Computed values

PET-OMat-S (machine-learned potential) gives monoclinic Al3Sc4N7 (Cm) a volume of 10.3 Å³ per atom.

PET-OMat-S (machine-learned potential) gives HgZnS2 (P3m1) a lowest ω_opt(Γ) (< 0 if imaginary) of 44.19 1/cm.

r2SCAN gives trigonal Au3RbSe2 (P-3m1) a modulus of rigidity (Hill average) of 5.90 GPa, a Young's modulus (Voigt–Reuss–Hill average) of 15.62 GPa, a C11 of 23.81 GPa, a C12 of 13.30 GPa and a C13 of 11.64 GPa.

PET-OMat-S (machine-learned potential) predicts that orthorhombic Mo2NbTaP4 (Pmm2) has a K_0 of 195 GPa.